Calculated properties

HSE06 on r2SCAN geometries run on P42/mnm SnO2 containing 8.6×10²⁰ Cl atoms/cm³ in place of 1.56% of the O atoms, periodic array of neutral dopants, at the undoped r2SCAN lattice, site symmetry mm2, no spin-orbit coupling (remark: this method missed its lab check; another form is close in energy, and other methods may prefer it) finished: calculated doping-induced band gap change between the host-like band edges = -0.084 eV